First-principles data

copper nickel tin oxide Cu2NiSnO4 [No. 10], Mg atom occupying a Cu lattice site (Mg_Cu) (site 1 of 2), 1 in 8; BEEF-vdW (remark: doubtful: the moment doesn't fit the electron count, so bands are partly filled on this k-mesh); net spin magnetization integrated over the cell 7.722 Bohr magnetons; maximum site-projected spin moment 1.516 Bohr magnetons
LaOBr, slab cut parallel to the (101) plane, about 14 Å thick, with Y for the outermost La; HSE; calculated energy gap 4.40 eV
Sc-Pt-Cu-Zn compound Sc4Pt2CuZn [No. 166], (11-20) face, 4.6 Å film; r²SCAN; mean distance to the closest neighbouring atom 2.636 angstrom; slab thickness between the outermost nuclei 2.459 angstrom; minimum nearest-neighbour distance 2.595 angstrom
iron cobalt platinum oxide FeCoPt2O6 [No. 65]; LDA+SOC; magnetic moment 0.49 μ_B/atom
Pd-Au-Ag compound Pd2Au5Ag2 [No. 12]; PET-OMAD-S (machine-learned potential); lowest optical phonon frequency at Γ (imaginary shown as negative) 58.03 cm-1
tantalum chromium tungsten nitride Ta4Cr3WN4 [No. 107]; GGA-PBEsol; V/N 11.2 Å³/atom
La-Pt-In-Ga compound La3Pt3InGa2 [No. 38]; MACE-MPA-0 (machine-learned potential); arithmetic mean of the Voigt and Reuss shear moduli 35.48 GPa; polycrystalline Young's modulus (Hill) 93.93 GPa; highest Γ-point phonon frequency of the simulation cell 154.6 cm-1; VRH Poisson's ratio 0.324; longitudinal sound speed in the polycrystalline material 3.660 km s⁻¹; vt (polycrystal) 1.869 km s⁻¹
La3W2N6 [I4/mmm]; r²SCAN+SOC; density of electronic states g(E) within roughly 0.4 eV on either side of the Fermi level 0.343 states/eV per atom
CoCl3 [P-31m]; r²SCAN; calculated energy gap 1.60 eV
strontium chloride SrCl4 [No. 2], (100) face, 10.2 Å film; TASK; IP 7.77 eV
Os-Ga compound OsGa2 [No. 70], (001) face, 8.7 Å film; GGA-PBEsol; surface energy 2.03 J m⁻²
Heusler ZrCo2Al, Hf atom occupying a Zr lattice site (Hf_Zr), 1 in 8; GGA-PBEsol; density of electronic states g(E) within roughly 0.4 eV on either side of the Fermi level 0.597 states/eV per atom; spin polarisation in the vicinity of the Fermi level 31.17 %; net spin magnetization integrated over the cell 7.734 Bohr magnetons; maximum site-projected spin moment 0.559 Bohr magnetons
AgAl7 [R-3m], (11-20) surface, 5.7 Å film; DFT-LDA; workfunction 4.31 eV
hafnium cobalt silicide Hf3CoSi3 [No. 12]; DFT-LDA (remark: doubtful: it includes the strain energy of another functional's geometry); formation energy -0.93 eV/atom
Sc3AsTe3 [P21/m], Se substituting for As, 1 in 4; HSE; density of electronic states g(E) within roughly 0.4 eV on either side of the Fermi level 0.147 states/eV per atom
Ta-In compound Ta3In [No. 223], Mg atom occupying an In lattice site (Mg_In), 1 in 8; HISS; density of electronic states g(E) within roughly 0.4 eV on either side of the Fermi level 0.917 states/eV per atom
Zr-Mo-Zn compound Zr3MoZn2 [No. 65]; AM05; formation energy -0.19 eV/atom
Hf-Mo-In compound Hf2MoIn [No. 123], (110) face, 7.2 Å film; GGA-PBEsol; surface energy 2.00 J m⁻²
strontium bismuth arsenide SrBiAs [No. 63], (001) face, 6.5 Å film; HSE12 (remark: doubtful); density of electronic states g(E) within roughly 0.2 eV on either side of the Fermi level 0.479 states/eV per atom
Ca-Pd compound Ca2Pd3 [No. 127]; GGA-PBEsol; V/N 20.1 Å³/atom
NiCu4Al5 [P4/mmm], (101) surface, 8.7 Å film; mBEEF; workfunction 4.51 eV
Na2PbI4 [Cmmm]; SOGGA11 (remark: doubtful); average electronic part of the relative permittivity 3.649; n∞ (orientational average) 1.910
Ba2NiSbO6 [No. 225], Si atom occupying a Sb lattice site (Si_Sb), 1 in 4; PBEsol+DMFT; largest lasting magnetic moment of any d shell in the paramagnetic regime 0.494 Bohr magnetons; largest equal-time local magnetic moment of any d shell 1.354 Bohr magnetons
SrRh2B2 [Fddd], C substituting for B, 1 in 12; HSE; substitutional energy 1.61 eV